SiH2I2(ads) → SiHI2(ads) + H(ads) over Si-precovered (14.4 per nm²) Ru/Si-terminated RuSi(110) of the CsCl type (supercell area of 0.97 nm²) was studied in optB88-vdW//rev-vdW-DF2 (remark: the same calculation in rev-vdW-DF2 missed its lab check on clean surfaces' barriers; the surface itself rearranges; it binds differently on the clean surface; the clean surface's value is doubtful), where its difference in gas-referenced transition-state energy between the covered and clean surfaces (covered − clean) equals 1.35 eV.
Within r²SCAN+rVV10//rev-vdW-DF2, Si3H8(ads) → SiH3SiHSiH3(ads) + H(ads) on Si-terminated PtSi(011), axes b < a < c, at an Cl precoverage of 6.3 nm⁻² (supercell area of 1.58 nm²) (remark: the same calculation in rev-vdW-DF2 missed its lab check on clean surfaces' barriers; the surface itself rearranges; it binds differently on the clean surface) is found to have a difference in gas-referenced transition-state energy between the covered and clean surfaces (covered − clean) of 0.82 eV.
Within RPBE//rev-vdW-DF2, the hfac (hexafluoroacetylacetonate) H-loss step Ir(hfac)(CO)2* → Ir(CF3C(O)CC(CF3)O)(CO)2* + H* on Ir(111) precovered with 5.6 CO per nm² (1.61 nm² cell, hfac: hexafluoroacetylacetonate) (remark: it binds differently on the clean surface) is found to have a difference in gas-referenced transition-state energy between the covered and clean surfaces (covered − clean) of 2.15 eV.
the reaction SiH3CH3* → CH3* + SiH3* on Si-terminated TaSi2(10-12) precovered with 7.9 CH3 per nm² (supercell area of 1.53 nm²) was studied in r²SCAN+rVV10//rev-vdW-DF2 (remark: the same calculation in rev-vdW-DF2 missed its lab check on clean surfaces' barriers; the layer has a lower arrangement that the search missed; the barrier may be too high, as the path starts above the reactants' lowest state; the surface itself rearranges; counts from the reactant's rearranged layer; the top may be too high, as its layer is in a higher form than the reactant's; the clean surface's value is doubtful; further bonds break past the saddle), where its difference in gas-referenced transition-state energy between the covered and clean surfaces (covered − clean) equals 1.94 eV.
the reaction Rh(acac)(cod)* → Rh(cyclo[CCH2CH2CHCHCH2CH2CH])(acac)* + H* on Rh(211) precovered with 4.5 Si per nm² (1.78 nm² cell, acac: acetylacetonate, cod: 1,5-cyclooctadiene) was studied in RPBE//rev-vdW-DF2 (remark: the clean surface was searched harder than the layer; it binds differently on the clean surface), where its difference in gas-referenced transition-state energy between the covered and clean surfaces (covered − clean) equals 0.81 eV.
the surface reaction SiH(CH3)3_ads → SiH(CH3)2_ads + CH3_ads on Ru(0001) with an O precoverage of 9.8 × 10¹⁴ atoms/cm² (supercell area of 1.02 nm²) was studied in optB88-vdW//rev-vdW-DF2 (remark: the same calculation in rev-vdW-DF2 missed its lab check on clean surfaces' barriers; the barrier may be too high, as the path starts above the reactants' lowest state; the layer rearranges into a higher form than its reference, and a lower one may exist; DFT didn't follow the whole path; the clean surface's value is doubtful), where its difference in gas-referenced transition-state energy between the covered and clean surfaces (covered − clean) equals -0.26 eV.
Si3H8(ads) → SiH3SiH2SiH2(ads) + H(ads) on Mo3Si(110) (Si termination, F precoverage 14.8 nm⁻²) (supercell area of 1.35 nm²) was studied in rev-vdW-DF2 (remark: this method missed its lab check on clean surfaces' barriers; the layer has a lower arrangement that the search missed; the surface itself rearranges; counts from the reactant's rearranged layer; the top may be too high, as its layer is in a higher form than the reactant's; may include a further rebuilding of the surface; it binds differently on the clean surface), where its difference in gas-referenced transition-state energy between the covered and clean surfaces (covered − clean) equals 2.12 eV.
Within r²SCAN+rVV10//rev-vdW-DF2, the reaction Al(N(CH3)2)3* → Al(N(CH3)2)2* + N(CH3)2* on Al/Ni-terminated NiAl(110) precovered with 4.3 N(CH3)2 per nm² (supercell area of 1.64 nm²) (remark: the same calculation in rev-vdW-DF2 missed its lab check on clean surfaces' barriers; the barrier may be far too high, as the path may not begin at the reactant's lowest pose; the saddle has no imaginary mode on a rigid slab; the layer rearranges into a higher form than its reference, and a lower one may exist; the search may have missed a lower arrangement of the layer; it binds differently on the clean surface) is found to have a difference in gas-referenced transition-state energy between the covered and clean surfaces (covered − clean) of 3.50 eV.
the reaction Ni(EtCp)2* → Ni(cyclo[C(CHCH3)CHCHCHCH])(EtCp)* + H* on Ni/Si-terminated NiSi(111) precovered with 5.2 Cl per nm² (1.54 nm² cell) was studied in RPBE//rev-vdW-DF2 (remark: the layer rearranges into a higher form than its reference, and a lower one may exist; the search may have missed a lower arrangement of the layer), where its difference in gas-referenced transition-state energy between the covered and clean surfaces (covered − clean) equals 1.25 eV.
Within rev-vdW-DF2, the reaction AlCl3* → AlCl2* + Cl* on Al-terminated RuAl(100) precovered with 2.5 acac per nm² (1.61 nm² cell, acac: acetylacetonate) (remark: this method missed its lab check on clean surfaces' barriers; the saddle has no imaginary mode on a rigid slab; it binds differently on the clean surface; the clean surface's cell may differ in width; the clean surface's value is doubtful) is found to have a difference in gas-referenced transition-state energy between the covered and clean surfaces (covered − clean) of -0.01 eV.
the elementary step HCHO* → CH2* + O* on EtCp-covered Mo(110) (2.3 EtCp nm⁻²) (supercell area of 1.75 nm²) was studied in RPBE//rev-vdW-DF2 (remark: the clean surface's cell may differ in width), where its difference in gas-referenced transition-state energy between the covered and clean surfaces (covered − clean) equals 0.44 eV.
the reaction SiCl4* → SiCl3* + Cl* on Co/Si-terminated CoSi(100) precovered with 6.8 Cl per nm² (1.17 nm² cell) was studied in r²SCAN+rVV10//rev-vdW-DF2 (remark: the same calculation in rev-vdW-DF2 missed its lab check on clean surfaces' barriers; the surface itself rearranges; the layer rearranges into a higher form than its reference, and a lower one may exist; DFT didn't follow the whole path; the slab's lower magnetic state isn't used; it binds differently on the clean surface), where its difference in gas-referenced transition-state energy between the covered and clean surfaces (covered − clean) equals 1.56 eV.
Within r²SCAN+rVV10//rev-vdW-DF2, SiH3Cl* → SiH2Cl* + H* on F-precovered, Si-terminated tetragonal WSi2(112) (16.9 F/nm²) (supercell area of 1.24 nm²) (remark: the same calculation in rev-vdW-DF2 missed its lab check on clean surfaces' barriers; the layer has a lower arrangement that the search missed; the barrier may be too high, as the path starts above the reactants' lowest state; the surface itself rearranges; the layer rearranges into a higher form than its reference, and a lower one may exist; may include a further rebuilding of the surface; the clean surface's value is doubtful) is found to have a difference in gas-referenced transition-state energy between the covered and clean surfaces (covered − clean) of 2.15 eV.
SiH2Cl2(ads) → SiH2Cl(ads) + Cl(ads) on Si-terminated CoSi2(111) at an EtCp precoverage of 3.4 nm⁻² (supercell area of 1.49 nm²) was studied in r²SCAN+rVV10//rev-vdW-DF2 (remark: the same calculation in rev-vdW-DF2 missed its lab check on clean surfaces' barriers; the layer has a lower arrangement that the search missed; the clean surface was searched harder than the layer; only an estimate, as no saddle converged; the clean surface's cell may differ in width), where its difference in gas-referenced transition-state energy between the covered and clean surfaces (covered − clean) equals 1.10 eV.
the reaction AlH3(N(CH3)3)* → AlH3* + N(CH3)3* on Al/Ir-terminated IrAl(110) precovered with 6.8 Cl per nm² (supercell area of 1.02 nm²) was studied in optB88-vdW//rev-vdW-DF2 (remark: the same calculation in rev-vdW-DF2 missed its lab check on clean surfaces' barriers), where its difference in gas-referenced transition-state energy between the covered and clean surfaces (covered − clean) equals 0.28 eV.
Within optB88-vdW//rev-vdW-DF2, MoO2Br2* → MoO2Br* + Br* on Cl-precovered, Si-terminated tetragonal MoSi2(112) (8.1 Cl/nm²) (supercell area of 1.24 nm²) (remark: the same calculation in rev-vdW-DF2 missed its lab check on clean surfaces' barriers; the layer has a lower arrangement that the search missed; the barrier may be far too high, as the path may not begin at the reactant's lowest pose; the saddle has no imaginary mode on a rigid slab; the surface itself rearranges; the layer rearranges into a higher form than its reference, and a lower one may exist; may include a further rebuilding of the surface; it binds differently on the clean surface) is found to have a difference in gas-referenced transition-state energy between the covered and clean surfaces (covered − clean) of 3.53 eV.
Within r²SCAN+rVV10//rev-vdW-DF2, the reaction SiH3N(CH3)2* → N(CH3)2* + SiH3* on Si-terminated IrSi(011) (axes b < a < c) precovered with 19.1 Ir per nm² (supercell area of 1.57 nm²) (remark: the same calculation in rev-vdW-DF2 missed its lab check on clean surfaces' barriers; only an estimate, as no saddle converged; a reactant or product has no intact minimum; the clean surface's value is doubtful; further bonds break past the saddle) is found to have a difference in gas-referenced transition-state energy between the covered and clean surfaces (covered − clean) of -0.26 eV.
the reaction RhCl(CO)2* → RhCl(CO)* + CO* on Al/Rh-terminated RhAl(110) precovered with 5.9 CH3 per nm² (1.01 nm² cell) was studied in rev-vdW-DF2 (remark: this method missed its lab check on clean surfaces' barriers), where its difference in gas-referenced transition-state energy between the covered and clean surfaces (covered − clean) equals 0.83 eV.
Within RPBE//rev-vdW-DF2, the reaction Ni(CH2CHCH2)(Cp)* → Ni(cyclo[CCHCHCHCH])(CH2CHCH2)* + H* on Ni-terminated δ-Ni2Si(100) (axes b < a < c) precovered with 4.8 I per nm² (1.05 nm² cell) (remark: the layer rearranges into a higher form than its reference, and a lower one may exist; it binds differently on the clean surface) is found to have a difference in gas-referenced transition-state energy between the covered and clean surfaces (covered − clean) of 3.29 eV.
the reaction Ti(N(CH3)2)3(Cp)* + H* → Ti(N(CH3)2)3* + CpH* on Si-terminated C54-TiSi2(111) precovered with 13.2 H per nm² (supercell area of 1.82 nm²) was studied in r²SCAN+rVV10//rev-vdW-DF2 (remark: the same calculation in rev-vdW-DF2 missed its lab check on clean surfaces' barriers; the layer has a lower arrangement that the search missed; the surface itself rearranges; the layer rearranges into a lower form than its reference; the search may have missed a lower arrangement of the layer; may include a further rebuilding of the surface; the clean surface's value is doubtful; the barrier may be too low, as DFT didn't follow the whole path; only an estimate, as no saddle converged; it binds differently on the clean surface; the clean surface's cell may differ in width), where its difference in gas-referenced transition-state energy between the covered and clean surfaces (covered − clean) equals -0.01 eV.